First-principles data

With r2SCAN meta-GGA, we obtain for the (100) face of TaPt<sub>3</sub> (Pmmn) (terminated by TaPt<sub>3</sub> over TaPt<sub>3</sub>) a work function of 5.08 eV.

With r2SCAN meta-GGA, we obtain for the (100) face of ordered Zr<sub>0.75</sub>Ti<sub>0.25</sub>N (Pm-3m) (terminated by ZrTiN<sub>2</sub> over Zr<sub>2</sub>N<sub>2</sub>) a work function of 2.38 eV.

Calculations on the (101) surface of γ-Nb4N3 (I4/mmm) (ending in half a plane of Nb over NbN) with r2SCAN meta-GGA yield a work function of 3.32 eV.

Calculations on the (100) surface of NbCoRuPt (Pmmm) (ending in CoRu over NbPt) with r2SCAN meta-GGA yield a work function of 4.35 eV.

With r2SCAN meta-GGA, we obtain for the (110) surface of V3As2 (P4/m) (ending in 2 V over 2 As) a work function of 3.47 eV.

Calculations on the (031) face of Cr<sub>8</sub>P<sub>5</sub> (Amm2) (terminated by Cr over Cr and P) with r2SCAN meta-GGA yield a work function of 3.90 eV.

Calculations on the (100) face of Ba<sub>4</sub>CaB<sub>3</sub>N<sub>6</sub> (Im-3m) (terminated by a half layer of Ba over N) with r2SCAN meta-GGA yield a work function of 2.44 eV.

Calculations on the (100) face of Pd<sub>3</sub>In<sub>7</sub> (Im-3m) (terminated by 4 In over 2 In) with r2SCAN meta-GGA yield a work function of 4.19 eV.

With r2SCAN meta-GGA, we obtain for the (100) face of CaCr<sub>2</sub>Al<sub>10</sub> (P4/nmm) (terminated by Ca<sub>2</sub>Cr<sub>2</sub>Al<sub>2</sub> over 4 Al) a work function of 3.60 eV.

With r2SCAN meta-GGA, we obtain for the (010) face of TaW<sub>3</sub> (Cmcm) (terminated by TaW<sub>3</sub> over TaW<sub>3</sub>) a work function of 4.76 eV.

With r2SCAN meta-GGA, we obtain for the (100) face of HoWB<sub>4</sub> (Pbam) (terminated by B (out of HoWB) over B, HoW (out of HoWB) and B) a work function of 4.32 eV.

With r2SCAN meta-GGA, we obtain for the (100) face of Mg<sub>3</sub>Ir<sub>3</sub>Si<sub>8</sub> (F-43m) (terminated by 4 Si over MgIr<sub>2</sub>) a work function of 4.39 eV.

With r2SCAN meta-GGA, we obtain for the (101) surface of SrAu2ZnSn (I-4m2) (ending in half a plane of Sr over Zn) a work function of 2.71 eV.

In the lab, Cr3B4 (Immm) shows a work function of 3.14 eV (298 K). With r2SCAN meta-GGA, we obtain for the (011) surface of Cr3B4 (Immm) (ending in Cr over B) a work function of 4.12 eV.

Calculations on the (100) face of Ni<sub>2</sub>CuAl<sub>3</sub> (P4/mmm) (terminated by Ni<sub>2</sub>Cu over 3 Al) with r2SCAN meta-GGA yield a work function of 4.58 eV.

With r2SCAN meta-GGA, we obtain for the (010) face of Rh<sub>6</sub>GaAl<sub>5</sub> (Cmmm) (terminated by Rh<sub>2</sub>GaAl over Rh<sub>2</sub>Al<sub>2</sub>) a work function of 4.91 eV.

With r2SCAN meta-GGA, we obtain for the (021) face of SrMg<sub>9</sub>Ga<sub>3</sub> (C2/m) (terminated by SrMg<sub>4</sub> over Mg) a work function of 3.61 eV.

With r2SCAN meta-GGA, we obtain for the (30-1) face of Sc<sub>3</sub>ZrO<sub>6</sub> (P2<sub>1</sub>/m) (terminated by O over 2 O, O and 2 O) a work function of 3.21 eV.

Calculations on the (100) face of Er<sub>5</sub>Mg<sub>24</sub> (I-43m) (terminated by 2 Mg over 4 Mg) with r2SCAN meta-GGA yield a work function of 3.39 eV.

With r2SCAN meta-GGA, we obtain for the (110) surface of Ni5Ga3 (Cmmm) (ending in Ni over Ga) a work function of 4.55 eV.

Calculations on the (110) face of ZrCo<sub>4</sub>Zn (F-43m) (terminated by 2 Co over ZrCo<sub>2</sub>Zn) with r2SCAN meta-GGA yield a work function of 4.02 eV.

Calculations on the (013) face of La<sub>4</sub>C<sub>2</sub>Br<sub>5</sub> (Immm) (terminated by Br (out of LaBr<sub>2</sub>) over La (out of La<sub>2</sub>Br), LaBr (out of LaBr<sub>2</sub>) and C) with r2SCAN+rVV10 yield a work function of 2.39 eV.

With r2SCAN meta-GGA, we obtain for the (111) face of inverse Heusler Fe<sub>2</sub>CoGa (terminated by a half layer of Fe over Ga) a work function of 4.24 eV.

Calculations on the (100) face of MoSb<sub>2</sub>S (C2/m) (terminated by Sb over Sb, S and Sb) with r2SCAN meta-GGA yield a work function of 4.42 eV.